Computed values

- pristine W(110), reaction [C6H6N]* + MoF6 → F* + [C6H6N]MoF5* at a full inhibitor layer of aniline (bound by aniline → C6H6N* + ½ H2; 2.7 per nm²), 1.48 nm² cell: r²SCAN+rVV10 (remark: not checked against measurements) reaction energy before product desorption, relative to the separated reactants -2.11 eV
- amorphous HfO2 with 6.7 OH/nm², reaction C8H11O3Si* + H* → C8H12O3Si at a full inhibitor layer of trimethoxy(phenyl)silane (bound by SiPh(OMe)3 + H* → SiC8H11O2* + CH4O; 2.5 per nm²), 1.19 nm² cell: ωB97M-V//r²SCAN+rVV10 (remark: r2SCAN+rVV10 missed its lab check on layers' densities and losses; an unconfirmed saddle; one patch of a glass that a learned potential made) energy barrier 1.26 eV
- pristine Cu(111), bis(cyclopentadienyl)dimethylhafnium adsorbed on a full inhibitor layer of pyridine (bound by pyridine → C5H4N* + ½ H2; 4.7 per nm²), 1.48 nm² cell, gas at 10 Pa: transition-state theory on rev-vdW-DF2//r²SCAN+rVV10 (remark: not checked against measurements; with estimated vibrations) log10 of the equilibrium fractional coverage by the intact molecule at 250 °C, ignoring reactions -9.6
- pristine TiN(100), reaction Mo(CO)6 → Mo(CO)5* + CO* at a full inhibitor layer of (dimethylamino)dimethyl(octyl)silane (bound by SiMe2(nOct)(NMe2) → SiC12H28N* + ½ H2; 1.1 per nm²), 1.78 nm² cell, gas at 10 Pa: transition-state theory on r²SCAN+rVV10 (remark: not checked against measurements; from a constrained structure, not a true saddle; its electronic state is in doubt; with estimated vibrations) log10 k_r (reverse reaction, k_r in s⁻¹) at 250 °C 11.6
- amorphous SiO2 with 4.1 OH/nm², reaction Ru(PhEt)(Et-chd) → Ru(PhEt)* + Et-chd (Ru(PhEt)(Et-chd) = (1-ethyl-1,4-cyclohexadiene)(ethylbenzene)ruthenium) at a full inhibitor layer of (dimethylamino)trimethylsilane (bound by SiMe3(NMe2) + H* → SiC3H9* + C2H7N; 2.8 per nm²), 1.45 nm² cell, gas at 10 Pa: transition-state theory on r²SCAN+rVV10 (remark: not checked against measurements; a higher saddle may lie on the way; crowded by its periodic images; from a constrained structure, not a true saddle; one patch of a glass that a learned potential made; other bonds change too; the constraint may raise the top; the slab has a lower form; the true top may be higher; with estimated vibrations) log₁₀ of the net reaction rate per surface site (s⁻¹) at 150 °C, side reactions ignored -41.7, log₁₀ of the net reaction rate per surface site (s⁻¹) at 250 °C, side reactions ignored -34.1, log₁₀ of the net reaction rate per surface site (s⁻¹) at 350 °C, side reactions ignored -29.0
- pristine Ru(0001), reaction Ru(EtCp)(dmpd) → C14H19Ru* + H* (by C-H scission; Ru(EtCp)(dmpd) = (2,4-dimethylpentadienyl)(ethylcyclopentadienyl)ruthenium) at a full inhibitor layer of ethanol (bound by EtOH → C2H5O* + ½ H2; 5.7 per nm²), 1.57 nm² cell: rev-vdW-DF2//r²SCAN+rVV10 (remark: not checked against measurements; an unconfirmed saddle; the inhibitors move aside, over an unknown barrier) energy of the transition state with respect to the separated reactants 1.39 eV, energy barrier with respect to the adsorbed state 1.91 eV, shift of the transition-state energy by the inhibitor, inhibited less uninhibited surface, each at its best site 2.55 eV